Simulation summary

compound & space group & system & method & remark & result \\
\hline
monoclinic hafnium dioxide & P2_1/c & Hf-site Y paired with a vacancy on the O sublattice, charge 0, spin 1/2, on the O site with 3 Hf at a mean 2.08 Å, about C1 symmetry, nucleus: O with 3 Hf at 2.05 to 2.11 Å, 2.11 Å from the atom with the most spin & DD-PBE0 on HSE06 geometries & the sign means little, as η is near 1 & ¹⁷O quadrupolar coupling constant C_Q 1.32 MHz \\
α-quartz SiO2 & P3221 & B on Si's site next to C on Si's site, charge 0, spin 1/2, about C1 symmetry, nucleus: O with 2 Si at 1.60 to 1.62 Å, 2.55 Å from the atom with the most spin & r2SCAN on HSE06 geometries & - & ¹⁷O quadrupolar coupling constant C_Q -4.94 MHz; atomic spin population (Voronoi partitioning) 0.033 electrons \\
α-Al2O3 & R-3c & As on Al's site, charge -3, spin 1/2, about C1 symmetry, nucleus: O with 4 Al at 1.82 to 2.02 Å, 2.82 Å from the atom with the most spin & r2SCAN on HSE06 geometries & this charge is never the stable one & ¹⁷O quadrupolar coupling constant C_Q 2.90 MHz; atomic spin population (Voronoi partitioning) 0.038 electrons \\